- Si(100)-(2×1), with one OH and one H on each dimer, and every OH on the same side of the row, surface O atom (bonded to Si, and to Sn of the adsorbate; level with the adsorbate-free surface's top heavy atom) beside the adsorbed product of the step O-H* + Sn(NMe2)4 → O-Sn(NMe2)3* + HNMe2, coverage 0.85 per nm²: r2SCAN+rVV10 (remark: the surface is metastable, as it has a lower form; the product may have lower forms) bond length O-Si 1.64 Å, bond length O-Sn (to the adsorbate) 1.96 Å
- non-crystalline SiO2 carrying 4.1 OH per nm² of surface, surface O atom (bonded to Si, and to Ti of the adsorbate; 0.5 Å below the adsorbate-free surface's top heavy atom; one of 2 alike) beside the adsorbed product of the step O-H* + O-TiBr3* → (O)2TiBr2* + HBr (earlier: TiBr4 binds at O-H and loses Br as HBr), surface coverage 0.69 nm⁻²: r2SCAN+rVV10 (remark: one small patch, and a learned potential made the glass; the surface is metastable, as it has a lower form; the product may have lower forms) bond length O-Si 1.63 Å, bond length O-Ti (to the adsorbate) 1.77 Å